A substitutional antimony impurity at the lead site in Sr2PbSnO6 (strontium lead tin oxide) [#14] (site fraction 1/4) was studied in r2SCAN+SOC, where its energy of substitution equals -2.14 eV. Within DFT (PBEsol), a substitutional indium impurity at the silicon site in CuAg2SiS4 [#82] (site fraction 1/4) is found to have an energy of substitution of 1.27 eV. Within AM05, a substitutional iridium impurity at the tantalum site in rhombohedral double perovskite TaBiBa2O6 (site fraction 1/4) (remark: doubtful: it includes the strain energy of another functional's geometry) is found to have an energy of substitution of 8.41 eV. Within PET-OMat-S (machine-learned potential), a substitutional aluminum impurity at the indium site (site 1 of 2) in YZnIn6 intermetallic [#123] (site fraction 1/24) (remark: doubtful: it relaxed to a cell whose proportions differ from the given one's by over 8%) is found to have an energy of substitution of 0.32 eV. Within r2SCAN+rVV10, Al substituting for Si (site 2 of 2) in Sn3Si3N8 [C2] (1 in 6) (remark: doubtful: it includes the strain energy of another functional's geometry) is found to have an energy of substitution of 0.32 eV. A substitutional bismuth impurity at the titanium site in MgTiTa2O8 (magnesium titanium tantalum oxide) [#5] (site fraction 1/4) was studied in HSE06 hybrid DFT (remark: doubtful: it includes the strain energy of another functional's geometry), where its energy of substitution equals 8.53 eV. A substitutional gold impurity at the palladium site in PtPdSi (platinum palladium silicide) [#62] (site fraction 1/8) was studied in PET-OMat-S (machine-learned potential), where its energy of substitution equals 1.14 eV. In substituting for Al (next to 2 Al and 6 Cu) in Ca2Cu7Al3 [P2/m] (1 in 6) was studied in DFT (PBEsol), where its energy of substitution equals 0.41 eV. Within BLYP, a substitutional gallium impurity at the gold site in PdAuO2 (palladium gold oxide) [#194] (site fraction 1/8) (remark: doubtful: it includes the strain energy of another functional's geometry) is found to have an energy of substitution of -1.09 eV. O substituting for N (3-fold site) in SrN6 [Fddd] (1 in 36) was studied in HSE06 hybrid DFT (remark: doubtful: the cell isn't fully relaxed), where its energy of substitution equals -0.64 eV. Within SOGGA, a substitutional lead impurity at the silver site in Pt9AgCu2 intermetallic [#123] (site fraction 1/4) (remark: doubtful: it includes the strain energy of another functional's geometry) is found to have an energy of substitution of -0.03 eV. A substitutional calcium impurity at the strontium site in SrIrGe2 (strontium iridium germanide) [#15] (site fraction 1/8) was studied in HSE06 hybrid DFT, where its energy of substitution equals 0.03 eV. Within DFT-LDA, a substitutional tantalum impurity at the tungsten site in WAl5 intermetallic [#182] (site fraction 1/6) (remark: doubtful: it includes the strain energy of another functional's geometry) is found to have an energy of substitution of -0.20 eV. Bi substituting for Si (site 5 of 7) in Si11C [Pmm2] (1 in 44) was studied in HSE06 hybrid DFT (remark: doubtful: it includes the strain energy of another functional's geometry), where its energy of substitution equals 1.68 eV. Within r2SCAN meta-GGA, a substitutional copper impurity at the mercury site in Hg3AsS4Br [#186] (site fraction 1/12) is found to have an energy of substitution of 0.65 eV. A substitutional aluminum impurity at the germanium site (site 1 of 3) in Sr4SiGe3 [#25] (site fraction 1/12) was studied in PET-OMat-S (machine-learned potential), where its energy of substitution equals 0.77 eV. Within HSE06 hybrid DFT, Pb substituting for Y in M'-YTaO4 [P2/c] (1 in 4) (remark: doubtful: it includes the strain energy of another functional's geometry) is found to have an energy of substitution of 8.73 eV. A substitutional silver impurity at the platinum site in Fe6CoPt intermetallic [#47] (site fraction 1/4) was studied in r2SCAN meta-GGA, where its energy of substitution equals 1.98 eV. Mg substituting for In (site 2 of 2) in Sc12ZnIn3 [P4/mmm] (1 in 6) was studied in r2SCAN meta-GGA, where its energy of substitution equals 1.50 eV. A substitutional calcium impurity at the magnesium site in Li2MgCl4 (lithium magnesium chloride) [#65] (site fraction 1/4) was studied in BEEF-vdW (remark: doubtful: it includes the strain energy of another functional's geometry), where its energy of substitution equals -1.28 eV. A substitutional boron impurity at the germanium site in half-Heusler NiZrGe (site fraction 1/8) was studied in r2SCAN-L (remark: doubtful: it includes the strain energy of another functional's geometry), where its energy of substitution equals 2.89 eV. A substitutional calcium impurity at the lanthanum site in LiLa2FeO6 (lithium lanthanum iron oxide) [#148] (site fraction 1/8) was studied in HSE06 hybrid DFT (remark: not the ground state; doubtful: it includes the strain energy of another functional's geometry), where its energy of substitution equals 4.84 eV. A substitutional indium impurity at the ruthenium site in orthorhombic ruthenium diboride (site fraction 1/8) was studied in PET-OMAD-S (machine-learned potential), where its energy of substitution equals 4.92 eV. A substitutional zinc impurity at the aluminum site (site 2 of 4) in kyanite (Al2SiO5) [#2] (site fraction 1/8) was studied in SCAN (remark: doubtful: it includes the strain energy of another functional's geometry), where its energy of substitution equals 6.60 eV. A substitutional phosphorus impurity at the selenium site (site 2 of 2) in Pt3Se4 (platinum selenide) [#166] (site fraction 1/16) was studied in r2SCAN+rVV10, where its energy of substitution equals -0.08 eV. Within mBEEF, a substitutional lanthanum impurity at the strontium site (12-fold site) in Sr3Pt4Ge2 (strontium platinum germanide) [#12] (site fraction 1/9) (remark: doubtful: it includes the strain energy of another functional's geometry) is found to have an energy of substitution of -0.79 eV. Within AM05, a substitutional nitrogen impurity at the oxygen site (next to 2 Fe and 2 Ti) in iron dititanate [#2] (site fraction 1/20) (remark: doubtful: it includes the strain energy of another functional's geometry) is found to have an energy of substitution of 2.57 eV. Within HSE06 hybrid DFT, a substitutional yttrium impurity at the lanthanum site (site 4 of 4) in Ba3La4O9 (barium lanthanum oxide) [#146] (site fraction 1/8) is found to have an energy of substitution of -0.91 eV. Within r2SCAN+D3(BJ), a substitutional tellurium impurity at the selenium site (site 1 of 3) in Zn6Hg2S5Se3 [#160] (site fraction 1/9) (remark: doubtful: it includes the strain energy of another functional's geometry) is found to have an energy of substitution of 0.85 eV. Within DFT (PBEsol), a substitutional tin impurity at the aluminum site in Co3Al2Si (cobalt aluminum silicide) [#123] (site fraction 1/8) is found to have an energy of substitution of 1.85 eV. A substitutional sulfur impurity at the oxygen site (next to 1 Ti) in Ba3ZrTi2O9 (barium zirconium titanium oxide) [#38] (site fraction 1/18) was studied in SevenNet-l3i5 (machine-learned potential), where its energy of substitution equals 3.19 eV. In substituting for Sn (next to 1 Ag and 5 Sb) in AgSn5Sb4 [Fmmm] (1 in 15) was studied in BEEF-vdW (remark: doubtful: it includes the strain energy of another functional's geometry), where its energy of substitution equals -0.02 eV.